Simulation summary

a single Cu adatom at an A-type step on Cu(111) with 50% Ta in the edge row, at every other site was studied in PBEsol (remark: the added element's arrangement is assumed), where its adsorption energy difference between the foot of the step and the terrace (step minus terrace, negative if the step is favored) equals -0.966 eV. rock-salt YSb (Fm-3m) (r2SCAN structure) was studied in HSE06 (remark: without dispersion, so weakly bound layers or chains may lie too far apart), where its G/A (ballistic) across (001) equals 0.0846 ×10¹⁵ S/m², its G/A (ballistic) across (110) equals 0.0863 ×10¹⁵ S/m² and its G/A (ballistic) across (111) equals 0.0879 ×10¹⁵ S/m². Within rev-vdW-DF2, CHCCCHCC on Ru(10-11) is found to have a q<sub>Bader</sub>(ads) of -1.34 e, a ΔΦ (after minus before adsorption) at one adsorbate per 0.93 nm² of -0.53 eV and a highest harmonic vibrational frequency of the adsorbate of 3031 cm^-1. Within RPBE, substitutional Si on the Fe site at the 1/2⟨111⟩ screw dislocation in iron (Fe) (Im-3m) (Burgers vector b = 1/2⟨111⟩, ξ = ⟨111⟩, linear defect density of 1 per 7.4 Å) is found to have a shortest bond length of Si at the dislocation core of 2.4 Å, a net charge of Si at the dislocation core from Löwdin population analysis of -0.71 e, a separation between the most favourable binding site and the centre of the dislocation core of 1.1 Å and an excess Voronoi volume of its most stable site in the clean dislocation core of 4.6 %. Within r2SCAN, W migration by the interstitial mechanism in diamond-cubic Ge (Fd-3m) (path: the lowest for long-range travel, charge 0) (remark: a change of spin could lower the barrier; a rival form or path lies close; this method missed its lab check) is found to have an activation energy for migration under hydrostatic strain, volume change -1.5% of 0.744 eV, an activation energy for migration under hydrostatic strain, volume change +1.5% of 0.490 eV, an E<sub>m</sub> at -2% biaxial (001) in-plane strain, most favourable orientation of 0.805 eV, an E<sub>m</sub> at +2% biaxial (001) in-plane strain, most favourable orientation of 0.366 eV, a migration energy at -1% strain under uniaxial stress along [110], most favorable orientation of 0.630 eV and a migration energy at +1% strain under uniaxial stress along [110], most favorable orientation of 0.528 eV. zinc blende GaN doped with 50% Gd on the cation sites (zero pressure, one Ga<sub>24</sub>Gd<sub>24</sub>N<sub>48</sub> SQS) was studied in r2SCAN+rVV10, where its volume per cation equals 29.27 Å3. the reaction IrF<sub>6</sub>(g) + 3/2 CH<sub>3</sub>OH(g) → Ir(s) + 3/2 CO(g) + 6 HF(g) was studied in ωB97M-V with measured sublimation enthalpies (remark: this method missed its lab check), where its change in enthalpy on reaction, ΔH, at 298 K equals -5.93 eV. An O atom (neighbours Ga at 1.82 Å (which has 3 O), Zn at 1.94 Å (4 O), In at 2.07 Å (5 O); 2.84 Å from the defect) at an O vacancy (charge 0; the missing O was bonded to 2 In and 1 Ga; nearest metals In at 1.7 Å, Ga at 1.7 Å, In at 1.8 Å, Zn at 3.4 Å and In at 3.8 Å) in low-density amorphous InGaZnO<sub>4</sub> (4.75 g/cm³) (1 eV smearing, energy calibration from the experimental ZnO peak position) was studied in r2SCAN with a full core hole (remark: such values missed their lab check; a learned potential made the glass), where its O K-edge absorption onset at a cross section of 0.25 Mb equals 531.44 eV, its O K-edge absorption centroid position in the 528–548 eV window equals 539.02 eV, its O K-edge XAS peak position (1st of 4 peaks) equals 535.6 eV, its E<sub>peak</sub> (O K-edge XAS, 2nd of 4 peaks) equals 537.1 eV, its energy position of peak 3 of 4 in the O K-edge absorption spectrum equals 538.8 eV and its position of the 4th of 4 absorption peaks at the O K edge equals 546.4 eV. Within ωB97M-V/SMD//B3LYP-D4 with no outer waters, aqueous [Hf(C10H12N2O8)(H2O)2] (dodecahedral, singlet, ligand bound by 2 amine N and 4 carboxyl O; ligand, in any protonation state: ethylenediaminetetraacetate) is found to have a net atomic charge of hafnium from intrinsic atomic orbitals of 1.69 e, an intrinsic atomic orbital charge on the ethylenediaminetetraacetate ligand of -2.09 e, an IAO group charge averaged over the water ligands of 0.20 e and a highest IAO charge on any H atom of 0.441 e. Within PW6B95-D3(BJ)//ωB97X-D3(BJ), the gas-phase reaction CoCp(CO) + SiH3OH → CoH(OSiH3)Cp(CO) (second reactant: a molecular model of a lone silanol, in its smallest model; surface modeled: silica) (remark: not checked against measurements) is found to have a Δ‡H at 298 K (singlet PES, referenced to separated reactants) of 99.4 kJ/mol. Within HSE06 on r2SCAN geometries, an H atom (neighbours Zn at 1.70 Å (which has 3 O), Zn at 1.87 Å (4 O); nearest O at 2.67 and 2.73 Å) at an O vacancy holding two H (charge 0; as two H on metals; the missing O was bonded to 1 In and 3 Zn; nearest metals Zn at 1.9 Å, Zn at 2.1 Å, In at 2.1 Å, Zn at 2.8 Å and Zn at 3.3 Å) in amorphous indium gallium zinc oxide with an atomic ratio of In:Ga:Zn = 3:1:1 (remark: such values missed their lab check, which had only other elements; a learned potential made the glass) is found to have a ²H quadrupole coupling constant C_Q of 0.063 MHz and a quadrupolar asymmetry parameter η<sub>Q</sub> of 0.15. the gas-phase dissociative ionization e⁻ + BiI → Bi + I⁺ + 2 e⁻ was studied in CCSD(T)//ωB97X-D3(BJ) (remark: not checked against measurements), where its thermodynamic threshold (T = 0 K) equals 12.18 eV. Within ωB97M-V/SMD//B3LYP-D4 with no outer waters, [Au(OH)<sub>3</sub>(H<sub>2</sub>O)](aq) (square-planar geometry, singlet state) is found to have a HOMO energy of -10.305 eV, an E(LUMO) (may correspond to a diffuse state) of -0.446 eV, a Gibbs energy of solvation in a continuum solvent of -114.3 kJ/mol and a μ of 6.74 D. Within rev-vdW-DF2, the reaction 3 Rh(CH2CHCH2)3(g) + 4/3 Si3H8(g) → Rh3Si4(s) + 9 CH3CHCH2(g) + 5/6 H2(g) (remark: this method missed its lab check, putting depositions too far uphill) is found to have an electronic energy of reaction of -11.69 eV, a ΔG<sub>rxn</sub> (200 °C, each gas at 1 bar) of -15.53 eV, a ΔG<sub>rxn</sub> (300 °C, each gas at 1 bar) of -16.41 eV and a ΔG<sub>rxn</sub> (400 °C, each gas at 1 bar) of -17.27 eV. P at the Σ5 (310)[001] symmetric tilt grain boundary in fcc Rh (substituting for Rh 1.8 Å from the boundary plane, one solute atom per 0.91 nm²) was studied in r2SCAN (remark: this method missed its lab check), where its solute segregation energy, referenced to a substitutional site in bulk Rh (negative values favour segregation) equals -1.29 eV. Within r2SCAN+rVV10, the reaction Hthd → thd* + H* (by O-H scission; Hthd = 2,2,6,6-tetramethyl-3,5-heptanedione (enol)) on amorphous HfO<sub>2</sub> surface with an OH density of 6.7 nm⁻² (2.39 nm² periodic slab model) (remark: not checked against measurements; one patch of a glass that a learned potential made; other bonds change too) is found to have a ΔE, separated reactants → adsorbed products of -1.81 eV. A Cu atom occupying an Al lattice site in sapphire (aluminum oxide) (charge +1, spin 1/2, about C1 symmetry, nucleus: Al with 6 O at 1.84 to 1.96 Å, 2.81 Å from the atom with the most spin) was studied in DD-PBE0 on HSE06 geometries, where its quadrupole coupling constant C<sub>Q</sub>(²⁷Al) equals -1.94 MHz and its Voronoi atomic spin population ρ equals -0.002 electrons. the loss of CO from Ir(SiH<sub>3</sub>)(CO) to give Ir(SiH<sub>3</sub>) in the gas phase was studied in ωB97M-V//ωB97X-D3(BJ) (remark: not checked against measurements; unsure, as CCSD(T) disagrees; includes a large, rough spin-orbit shift), where its energy required to break the bond at T = 0 K equals 2.16 eV. Within rev-vdW-DF2, one copper atom incorporated on the cobalt sublattice of CoSi at 3.0 Å below the Co/Si-terminated (100) face (remark: this method missed its lab check on pure metals) is found to have a segregation energy relative to the equivalent site 4.3 Å below the surface (negative if this site is favored) of -0.14 eV. Within PBE0-D3(BJ) on r2SCAN+rVV10 geometries, the reaction B-N + H2 → B-H + H-N of one molecule with one B-N bond in trigonally bonded (sp²) a-BN (a single typical 1.44 Å bond between the attacked B (bound to 3 N) and the leaving N (bound to 3 B, angles to the bond 110° and 119°)) (remark: the same calculation in r2SCAN+rVV10 missed its lab check on reaction energies; the glass is a bond-switching model) is found to have an energy of reaction from the separated gas molecule and glass, negative when energetically favored of 0.31 eV. Within optB88-vdW//rev-vdW-DF2, the reaction Rh(CH2CHCH)(CO)2* → Rh(CO)2* + CH2CHCH* on Al/Rh-terminated RhAl(110) (remark: the same calculation in rev-vdW-DF2 missed its lab check; the saddle has no imaginary mode on a rigid slab) is found to have an activation barrier relative to the adsorbed reactant of 0.44 eV. Within PBEsol, monoclinic (P21/c) HfO2 with Al on 12.5% of the cation sites and compensating vacancies on 3.12% of the O sites, with the dopants filling adjacent cation planes in turn, normal to the polar phase's a axis (stress-free, Hf28Al4O62 cell) (remark: not checked against measurements) is found to have a mean electronic dielectric constant of 4.74. Within ωB97M-V/SMD//B3LYP-D4 with 12 explicit outer waters, [MoO<sub>2</sub>(C<sub>4</sub>H<sub>4</sub>O<sub>5</sub>)(H<sub>2</sub>O)<sub>2</sub>](aq) (octahedral, singlet, ligand bound by 1 alcohol O and 1 carboxyl O, protonated at carboxyl O; ligand, in any protonation state: L-malate) is found to have a net intrinsic atomic orbital charge of the outer-sphere water molecules of 0.14 e. Within r2SCAN+rVV10, one Ne atom on free-standing graphene with a ten-atom hole (two fused rings) whose 8 rim atoms each carry one H (TS geometry for crossing the membrane) is found to have an energy penalty for distortion of the host sheet of 0.04 eV and a total magnetization of 0.00 Bohr magnetons. Within r2SCAN, an O atom (neighbours Ga at 1.84 Å (which has 4 O), Ga at 1.91 Å (4 O), Zn at 2.15 Å (4 O); 1.6 Å from the defect) at an O vacancy (charge +1; the missing O was bonded to 3 Ga; nearest metals Ga at 1.6 Å, Ga at 2.0 Å, Ga at 2.1 Å, Zn at 3.1 Å and Ga at 3.1 Å) in amorphous Ga-Zn-O with Ga:Zn = 5:1 (remark: not checked against measurements; a learned potential made the glass; this form is never the stable one in HSE06) is found to have a ¹⁷O a<sub>iso</sub> of -51.5 MHz, a smallest-magnitude principal component of the oxygen-17 hyperfine interaction of -41.7 MHz, an intermediate-magnitude principal value of the ¹⁷O hyperfine tensor of -42.1 MHz and a largest-magnitude principal value of the ¹⁷O hyperfine tensor of -70.8 MHz. Within r2SCAN+rVV10//rev-vdW-DF2, the reaction WOF4(g) + 5 SiH3N(CH3)2(g) → WSi2(s) + 5 CH3NCH2(g) + 2 SiF2(g) + SiO(g) + 10 H2(g) (remark: this method missed its lab check, putting depositions too far uphill) is found to have an electronic energy of reaction of 8.95 eV, a ΔG<sub>rxn</sub> (200 °C, each gas at 1 bar) of 0.33 eV, a ΔG<sub>rxn</sub> (300 °C, each gas at 1 bar) of -1.19 eV and a ΔG<sub>rxn</sub> (400 °C, each gas at 1 bar) of -2.73 eV. the H₃PO₄-facilitated splitting of the Si–N linkage of Si(OH)₃-NHSi(OH)₃ (a molecular model of silicon nitride) by water in aqueous media (3 extra explicit H2O, [etchant] = 1 M, associative pathway) was studied in ωB97M-V/C-PCM//B3LYP-D4 (remark: this method missed its lab check; a structure keeps a stray imaginary mode), where its Gibbs free energy of TS2 (Si–N bond cleavage with H transfer) relative to the separated reactants at 25 °C equals 41.2 kJ/mol. Within LAK on r2SCAN geometries, a Ga atom (bonded to 5 O; 2.65 Å from the defect) at interstitial H (charge +1; as a hydroxyl; nearest metals Ga at 2.2 Å, Ga at 2.5 Å, Ga at 2.7 Å, In at 2.8 Å and Ga at 3.3 Å) in amorphous indium gallium zinc oxide with an atomic ratio of In:Ga:Zn = 2:2:1 (remark: such values missed their lab check; a learned potential made the glass) is found to have a C_Q (e²qQ/h) of ⁷¹Ga of -8.7 MHz. an isolated pair of neutral Fe and Nb atoms (lowest electronic state found, relative to the separate atoms) was studied in scalar-relativistic LDA (remark: not checked against measurements), where its V(r = 0.25 Å) equals 10805.9 eV, its V(r = 0.3 Å) equals 7056.4 eV, its V(r = 0.35 Å) equals 4696.5 eV, its V(r = 0.4 Å) equals 3267.6 eV, its V(r = 0.45 Å) equals 2337.5 eV and its V(r = 0.5 Å) equals 1703.8 eV. An O atom (bonded to 2 In and 2 Ga at 1.89 to 2.27 Å) in amorphous indium gallium zinc oxide with an atomic ratio of In:Ga:Zn = 2:1:2 (quenched structure 4, no defects) was studied in r2SCAN with semicore states (remark: such values missed their lab check; a learned potential made the glass), where its ¹⁷O quadrupolar coupling constant C_Q equals -2.58 MHz. the gas-phase dissociative electron attachment e⁻ + GaMe2(nBu) → GaMe(nBu)⁻ + CH3 was studied in ωB97M-V//ωB97X-D3(BJ) (remark: not checked against measurements), where its thermodynamic threshold (T = 0 K) equals 2.19 eV. The reaction Si-CH3 + H2S → Si-SH + CH4 of one molecule with one Si-CH3 bond in amorphous carbon-doped silicon oxide (SiCOH) with a methyl/Si molar ratio of two thirds (represented by Si<sub>27</sub>C<sub>18</sub>O<sub>45</sub>H<sub>54</sub>) (one reaction site chosen for a low transition state (1.83 Å bond, attacked Si with 3 O and 1 C nearest neighbors, leaving C with 3 H and 1 Si at 111°, 111° and 111° to the bond), evaluated in the pre-reaction complex) was studied in r2SCAN+rVV10 (remark: the glass is a bond-switching model), where its Si(attacked)–C(leaving) distance equals 1.84 Å, its Si(attacked)–S(molecule) distance equals 3.86 Å, its separation between the incoming molecule's S and the transferred H equals 1.34 Å and its distance between the leaving C and the transferred H equals 2.99 Å.